First-principles data

At the GGA-PBEsol level, ZnHg2S3 (Cc) shows a bulk modulus B of 66 GPa. At the HSE level, TaNiCuAl (F-43m) shows a bulk modulus B of 189 GPa. At the PET-MAD-S 1.6 (machine-learned potential) level, ZrGa2Al (P4/mmm) shows a bulk modulus B of 78 GPa. At the GGA-PBEsol level, Hf2ZrTa3Mn6 (Cmmm) (remark: doubtful: it relaxed to a cell whose proportions differ from the given one's by over 8%) shows a bulk modulus B of 210 GPa. At the GGA-PBEsol level, Ti2Pt2InSb (I-42d) shows a bulk modulus B of 148 GPa. According to GGA-PBEsol, Sr3CaS2O2 (P4/mmm) has a bulk modulus B of 66 GPa. According to GGA-PBEsol, RbNaCdS2 (I-4m2) has a bulk modulus B of 23 GPa. At the MACE-MPA-0+D3(BJ) (machine-learned potential) level, Al2B2PAs3 (Cm) shows a bulk modulus B of 85 GPa.